| Crystal | Space group | System | Method | a_iso(¹⁴N) [MHz] | Axial part b of the ¹⁴N hyperfine interaction (A∥ = a_iso + 2b) [MHz] | e²Qq/h (¹⁴N) [MHz] | N↑ − N↓ in the atom's Voronoi cell [electrons] |
|---|---|---|---|---|---|---|---|
| wurtzite AlN | P63mc | S on N's site next to S on N's site, charge -1, spin 1/2, about Cs symmetry, nucleus: N with 4 Al at 1.83 to 1.89 Å, 1.89 Å from the atom with the most spin, mean of 2 alike | DD-PBE0 on HSE06 geometries | 39.2 | 2.01 | -0.55 | 0.056 |